Calculated properties

Calculations on L12 AuNi3 with r2SCAN meta-GGA yield a density of electronic states g(E) within roughly 0.2 eV on either side of the Fermi level of 1.398 states/eV per atom, an average electron speed at the Fermi level of 2.216 10⁵ m/s, a degree of spin polarisation around E_F of -78.73 % and a largest single-site spin moment (m_max) of 0.732 Bohr magnetons. With DFT (PBEsol), we obtain for HfCo2ZnGe2 (P-3m1) a density of electronic states g(E) within roughly 0.2 eV on either side of the Fermi level of 0.731 states/eV per atom, a Hill-averaged shear modulus G_H of 60.09 GPa, a VRH Young's modulus of 160.9 GPa, an elastic stiffness c11 of 298.9 GPa, an elastic stiffness c12 of 130.8 GPa and an elastic stiffness c13 of 106.7 GPa.